First-principles data

crystal & space group & case & measured & method & result \\
\hline
ordered Ti$_5$Ge$_{0.5}$Si$_{2.5}$ & I422, #97 & - & - & r2SCAN & bulk modulus B$_0$ 148 GPa \\
ZnInGaSnO6 & R3 & temperature: 300, bands: hse06, carriers: electrons, doping: 19 & - & derived from HSE06 and from r²SCAN's bands fitted to HSE06's (with spin-orbit coupling) & calculated band gap in the presence of spin-orbit coupling 3.29 eV \\
K3Pb5ThF17 & Pm & element: F & - & PET-MAD, harmonic, on a structure that the potential relaxed and DFT didn't & lowest Γ-point optical phonon frequency from a machine-learned potential (negative if imaginary) 22 cm^-1; maximum phonon frequency at Γ from a machine-learned interatomic potential (no NAC) 449 cm^-1; lowest phonon frequency at cell-doubling wavevectors from a machine-learning potential (negative if imaginary) 21 cm^-1; frequency of the most unstable phonon mode with a machine-learned interatomic potential (negative, or 0 if all modes are stable) 0 cm^-1; maximum phonon frequency (machine-learning potential) 457 cm^-1; average phonon frequency from a machine-learning interatomic potential 176 cm^-1 \\
Li$_2$Al$_4$NbVN$_8$ & P2$_1$, #4 & - & - & r2SCAN & bulk modulus B$_0$ 144 GPa \\
Si$_5$C$_6$(10$\bar{1}$0) & R$\bar{3}$c, #167 & - & - & r2SCAN & γ$_{surf}$ 2.49 J m⁻² \\
Cs(OF$_2$)(PF$_6$) & P$\bar{1}$, #2 & element: O & - & BSE on r²SCAN & Bethe-Salpeter exciton binding energy E$_b$ of the first O 1s absorption peak 8.9 eV; X-ray linear dichroism (XLD) at the oxygen K edge 24.16 Mb \\
Ba$_3$BiAu$_3$F$_3$ & R$\bar{3}$m, #166 & - & - & optB86b-vdW & mass per unit volume 7.99 g/cm3; energy relative to competing phases 197 meV per atom; total density of states (TDOS) at E$_F$ 0.12 per eV per atom \\
Al7B18 & R-3m & spin-orbit: if heavy & - & r²SCAN with the coupling to phonons & r2SCAN electronic specific heat coefficient γ, including any spin-orbit correction 13.92 mJ/(mol K²) \\
Y$_2$Cu$_2$Ge$_3$ & Cmcm, #63 & - & - & r2SCAN & r2SCAN resistivity of a square wire of width 8 nm at room temperature, including any spin-orbit correction 47.9 μΩ-cm; Drude relaxation time at room temperature (r2SCAN, with any spin-orbit correction) 15.6 fs; Ziman resistivity ρ$_e$-ph at T = 77 K (r²SCAN plus SOC correction, if any) 5.89 μΩ-cm; r2SCAN plasma energy including any spin-orbit correction 2.95 eV; r2SCAN phonon-limited temperature coefficient of resistivity α at room temperature with any correction for spin-orbit coupling 0.360 % per K; resistivity anisotropy ρ$_{max}$/ρ$_{min}$ 3.09 \\
Na$_2$CuVO$_4$ & Pmn2$_1$, #31 & - & - & HSE06 & calculated minimum direct energy gap 3.45 eV; mass per unit volume 3.43 g/cm3; energy relative to competing phases 48 meV per atom \\
Sr$_2$AgCu$_2$V$_3$O$_{12}$ & I4$_1$/a, #88 & - & - & r²SCAN+U & spin-spiral energy gain over the lowest collinear state 0.0 meV per magnetic atom; spin-spiral rotation angle per unit length 0 ° per nm; angular deviation δθ from collinearity for the nearest twisted spin pair in the magnetic spiral 0.00 ° \\
Gd$_2$Y$_2$O$_4$TeF$_2$ & I4/mmm, #139 & - & - & r2SCAN & magnetic moment 0.00 μB per atom \\
AgAuSiSe$_3$ & P2$_1$/c, #14 & - & - & AMSET without the carriers' screening of phonons (r²SCAN's bands fitted to HSE06's, with spin-orbit coupling) & relative contribution of polar optical phonons to electron scattering in the pure crystal at 600 K 84 %; thermoelectric power factor (PF) anisotropy ratio, best/worst axis, with electron doping optimised for the best axis (AMSET, T = 600 K) 157.5; maximum n-type power factor along the best axis at 600 K (AMSET) 40.1 μW/(cm K²); electrical conductivity at an electron concentration of 10¹⁹ cm⁻³ and 600 K (AMSET) 13 S/cm; AMSET carrier mobility at an n-type doping level of 10¹⁹ cm⁻³ and T = 600 K 8 cm² V⁻¹ s⁻¹ \\
ScGaO$_3$ & C2/m, #12 & temperature: 300 & - & Boltzmann equation in the hybrid HSE06 & direction-averaged lattice thermal conductivity κ$_{lat}$ at room temperature from the HSE06 phonon BTE 22.88 W/(m K); lowest principal lattice thermal conductivity κ$_{lat}$ at room temperature with the HSE06 hybrid functional 15.8 W/(m K); lattice thermal conductivity anisotropy ratio κ$_{max}$/κ$_{min}$ at room temperature (BTE, HSE06) 2.13; mean relative phonon linewidth at room temperature (BTE, HSE06) 1.01 %; off-diagonal share of the lattice thermal conductivity at room temperature in an HSE06 BTE calculation 1.34 % \\
CsCl-type TiFe & - & - & resistivity = 16.7 μΩ cm (CsCl type, 298 K, residual resistivity ratio 8) & r2SCAN & intrinsic resistivity at 300 K 6.6 μΩ-cm \\
MgZr(BO$_3$)$_2$ & R$\bar{3}$, #148 & temperature: 300 & - & r2SCAN & c-axis κ$_{lat}$ at room temperature from first-principles Boltzmann transport (r²SCAN) 7.76 W/(m K) \\